DFT results

At the r²SCAN level, NiAs-type scandium monotelluride shows a ΔR between polarizations at 555 nm of 3 points.
According to GGA-PBEsol, NaBa2O [No. 67] (wavelength: 555, thickness: 200) has a ΔR between polarizations at 555 nm of 18 points.
According to r2SCAN+rVV10, Ac5GeTe4 [No. 87] has a ΔR between polarizations at 555 nm of 1 points.
According to GGA-PBEsol, Sr5Hg2 [C2/c] (wavelength: 555, thickness: 200) has a ΔR between polarizations at 555 nm of 5 points.
According to r2SCAN+rVV10, La4GeTe3 [Cmmm] has a ΔR between polarizations at 555 nm of 3 points.
At the r2SCAN+rVV10 level, Ba6Bi3O2 [No. 139] shows a ΔR between polarizations at 555 nm of 0 points.